Q: What does r²SCAN+rVV10 give for bare Ag(100) following chlorine adsorption, 6.0 × 10¹⁴ cm⁻² Cl added (1.33 nm² surface cell)?
A: The initial-state mean Bader charge of the surface silver atoms that go on to bond 2 added Cl is -0.02 e, the final-state mean Bader charge of surface silver bonded to 2 added Cl is 0.24 e, the avg. Ag-Ag back bond length, surface before modification, intact bonds, surface Ag with 2 added Cl is 2.870 Å and the avg. Ag-Ag back bond length, modified surface, intact bonds, surface Ag with 2 added Cl is 2.883 Å.

Task: estimate the r²SCAN+rVV10 result for single-layer MoS₂ after substitution of 11.5 S/nm² by O (1.40 nm² surface cell).
Answer: initial-state mean Bader charge of the surface molybdenum atoms that go on to bond 3 added O 1.33 e, final-state mean Bader charge of surface molybdenum bonded to 3 added O 1.68 e, initial mean bond distance to back-bonded S neighbors, intact bonds, for surface Mo that takes up 3 added O 2.403 Å and average backbond length to S after the modification for surface Mo bound to 3 of the added O (intact backbonds only) 2.413 Å

Task: estimate the r²SCAN+rVV10 result for a restructured amorphous Al₂O₃ surface bearing OH groups following uptake of 5.4 HF per nm² (1.11 nm² surface cell) (remark: a rebuilt layer, which a real surface needn't reach; one patch of a glass that a learned potential made).
Answer: initial-state mean Bader charge of the surface aluminum atoms that go on to bond 1 added F 2.59 e, final-state mean Bader charge of surface aluminum bonded to 1 added F 2.61 e, initial mean bond distance to back-bonded O neighbors, intact bonds, for surface Al that takes up 1 added F 1.873 Å and average backbond length to O after the modification for surface Al bound to 1 of the added F (intact backbonds only) 1.884 Å

Task: estimate the r²SCAN+rVV10 result for formerly bare AlN(101̄0) after exchanging 1.1 N per nm² for Br at 3 Br per N (0.93 nm² surface cell).
Answer: initial-state mean Bader charge of the surface aluminum atoms that go on to bond 1 added Br 2.47 e, final-state mean Bader charge of surface aluminum bonded to 1 added Br 2.47 e, initial mean bond distance to back-bonded N neighbors, intact bonds, for surface Al that takes up 1 added Br 1.852 Å and average backbond length to N after the modification for surface Al bound to 1 of the added Br (intact backbonds only) 1.870 Å